{"compound": "Sc6IrZn5", "space_group": "Cmmm, #65", "method": "r2SCAN meta-GGA", "elastic constant (C11) [GPa]": 175, "elastic constant (C12) [GPa]": 29.3, "elastic constant (C13) [GPa]": 73.8, "elastic constant (C22) [GPa]": 182, "elastic constant (C23) [GPa]": 71.2, "elastic constant (C33) [GPa]": 132}
{"compound": "Sr3Cu2Sc2O5S2", "space_group": "I4/mmm", "method": "r2SCAN meta-GGA", "elastic constant (C11) [GPa]": 182, "elastic constant (C12) [GPa]": 104, "elastic constant (C13) [GPa]": 63.6, "elastic constant (C33) [GPa]": 117, "elastic constant (C44) [GPa]": 51.6, "elastic constant (C66) [GPa]": 69.8}
{"compound": "6H hexagonal perovskite Ba3SrTa2O9", "method": "r2SCAN meta-GGA", "elastic constant (C11) [GPa]": 166, "elastic constant (C12) [GPa]": 76.7, "elastic constant (C13) [GPa]": 64.7, "elastic constant (C33) [GPa]": 106, "elastic constant (C44) [GPa]": 37.4}
{"compound": "C6H8CaO7", "space_group": "C2/m, #12", "method": "r²SCAN+rVV10", "remark": "elastically unstable", "elastic constant (C46) [GPa]": 4.6}
{"compound": "Zr2Pt2Zn3", "space_group": "C2/m", "method": "r2SCAN meta-GGA", "elastic constant (C44) [GPa]": 84.2, "elastic constant (C55) [GPa]": 65.5, "elastic constant (C66) [GPa]": 57.2, "elastic constant (C15) [GPa]": -2.2, "elastic constant (C25) [GPa]": -3.4, "elastic constant (C35) [GPa]": 16.5}
{"compound": "TlSmSe2", "space_group": "R-3m, #166", "method": "r²SCAN+rVV10", "elastic constant (C11) [GPa]": 80.3, "elastic constant (C12) [GPa]": 22.8, "elastic constant (C13) [GPa]": 30.3, "elastic constant (C33) [GPa]": 72.8, "elastic constant (C44) [GPa]": 29.9, "elastic constant (C14) [GPa]": 12.2}
{"compound": "Y7Pd3", "space_group": "P6_3mc, #186", "method": "r2SCAN meta-GGA", "elastic constant (C11) [GPa]": 90.9, "elastic constant (C12) [GPa]": 46.8, "elastic constant (C13) [GPa]": 42.9, "elastic constant (C33) [GPa]": 77.2, "elastic constant (C44) [GPa]": 15.8}
{"compound": "YAu3Al3", "space_group": "P21/m", "method": "r2SCAN meta-GGA", "elastic constant (C44) [GPa]": 39.8, "elastic constant (C55) [GPa]": 41.6, "elastic constant (C66) [GPa]": 48.8, "elastic constant (C15) [GPa]": -12.1, "elastic constant (C25) [GPa]": -1.7, "elastic constant (C35) [GPa]": -6.2}
{"compound": "SrTb2O4", "space_group": "Pnma, #62", "method": "r2SCAN meta-GGA", "elastic constant (C11) [GPa]": 156, "elastic constant (C12) [GPa]": 75.3, "elastic constant (C13) [GPa]": 54.1, "elastic constant (C22) [GPa]": 279, "elastic constant (C23) [GPa]": 90.5, "elastic constant (C33) [GPa]": 224}
{"compound": "Ba2Hg3Pd7O14", "space_group": "C2/m, #12", "method": "r2SCAN meta-GGA", "elastic constant (C46) [GPa]": 0.3}
{"compound": "V5GaC2", "space_group": "Immm, #71", "method": "r2SCAN meta-GGA", "elastic constant (C11) [GPa]": 380, "elastic constant (C12) [GPa]": 146, "elastic constant (C13) [GPa]": 134, "elastic constant (C22) [GPa]": 433, "elastic constant (C23) [GPa]": 144, "elastic constant (C33) [GPa]": 417}
{"compound": "ZrRhSn", "space_group": "P-62c, #190", "method": "r2SCAN meta-GGA", "elastic constant (C11) [GPa]": 252, "elastic constant (C12) [GPa]": 119, "elastic constant (C13) [GPa]": 116, "elastic constant (C33) [GPa]": 196, "elastic constant (C44) [GPa]": 82.0}
{"compound": "Ba2In3Sn2", "space_group": "C2/m, #12", "method": "r2SCAN meta-GGA", "elastic constant (C44) [GPa]": 23.6, "elastic constant (C55) [GPa]": 16.7, "elastic constant (C66) [GPa]": 34.4, "elastic constant (C15) [GPa]": -5.3, "elastic constant (C25) [GPa]": -4.8, "elastic constant (C35) [GPa]": 0.2}
{"compound": "SrAg2SiTe4", "space_group": "I222", "method": "r²SCAN+rVV10", "elastic constant (C11) [GPa]": 83.3, "elastic constant (C12) [GPa]": 35.2, "elastic constant (C13) [GPa]": 27.7, "elastic constant (C22) [GPa]": 36.1, "elastic constant (C23) [GPa]": 23.8, "elastic constant (C33) [GPa]": 40.5}
{"compound": "Y3Al3Si2", "space_group": "Cmcm, #63", "method": "r2SCAN meta-GGA", "elastic constant (C44) [GPa]": 43.9, "elastic constant (C55) [GPa]": 70.6, "elastic constant (C66) [GPa]": 58.1}
{"compound": "Sr2CaCu4O8", "space_group": "Cmmm, #65", "method": "r2SCAN meta-GGA", "remark": "elastically unstable", "elastic constant (C44) [GPa]": -19.2, "elastic constant (C55) [GPa]": 72.0, "elastic constant (C66) [GPa]": 65.9}